Computed values

compound & case & method & remark & mean cation Bader charge in cation layer 1 (counted from the surface, mean of both faces) [e] & mean cation Bader charge in cation layer 2 (counted from the surface, mean of both faces) [e] & mean cation Bader charge in cation layer 3 (counted from the surface, mean of both faces) [e] \\
\hline
substrate-free ZrO$_2$ film 5 cation layers thick, cut parallel to the ($\bar{1}$11) plane of the monoclinic P21/c crystal & 1 O adsorbed as peroxide per 44 Å² cell on each surface & r2SCAN+rVV10 & not checked against measurements & 2.64 & 2.68 & 2.67 \\